Computed values

| compound | space group | case | functional | remark | result |
|---|---|---|---|---|---|
| Y3InO | P63/mmc, #194 | - | MACE-MPA-0 (machine-learned potential) | - | Hill-averaged shear modulus G_H 40.52 GPa; VRH Young's modulus 99.94 GPa; single-crystal elastic constant C11 124.0 GPa; single-crystal elastic constant C12 38.01 GPa; single-crystal elastic constant C13 28.39 GPa; single-crystal elastic constant C33 124.5 GPa |
| MnPdP | P31m, #157 | neutral phosphorus vacancy (V_{P}) (9-fold site), 27-atom cell, chemical potentials of the pure elements | hybrid DFT (HSE06) | doubtful: it includes the strain energy of another functional's geometry | defect formation enthalpy ΔH_f 1.53 eV |